Crystal & Case & Functional & Effective coordination number around O & Mean bond distance of O to its bonded neighbours [Å] \\
\hline
antipolar orthorhombic (Pbca) Hf0.5Zr0.5O2 with Mg on 3.12% of the cation sites and compensating vacancies on 1.56% of the O sites & clamped to the polar phase's (111) plane at -2% biaxial strain, in its own lowest orientation, one quasi-random Zr16Hf15MgO63 cell & r2SCAN+rVV10 & 3.4 & 2.124 \\